DFT results

Q: What does r2SCAN give for HfFeBC in P4/nmm (+4.5% biaxial strain in the (001) plane, other dimensions held) (remark: not the ground state)?
A: The net magnetic moment is 0.46 μB/atom.

Task: estimate the QSGW result for ScOCl in Pmmn.
Answer: computed band gap 8.29 eV

Q: What does PBEsol give for Rb3NaAu2Sb2 in Pm?
A: The mean distance from the Rb site to its first shell of neighbours is 3.879 Å.

Task: estimate the PBEsol result for LaAg2Al2 in I4/mmm, tetragonal.
Answer: volume 20.9 Å³/atom

Q: What does r2SCAN give for 4H-GeC in P63mc (-4.5% uniaxial strain along [0001])?
A: The static dielectric constant is 10.3.

Task: estimate the MACE-MPA-0 (machine-learned potential) result for Mg5HgS4Se2 in P3m1, trigonal.
Answer: volume 25.2 Å³/atom

Task: estimate the r2SCAN result for LiTlTiF6 in P312 (+1.5% biaxial strain in the (0001) plane).
Answer: energy relative to the unstrained cell 0.833 meV/atom and mean in-plane stress, positive in tension 0.849 GPa

Task: estimate the PET-OMat-S (machine-learned potential) result for TiPdNiAl in P-6m2 (+1% biaxial strain in the (10-10) plane).
Answer: energy relative to the unstrained cell 2.135 meV/atom and mean in-plane stress, positive in tension 2.337 GPa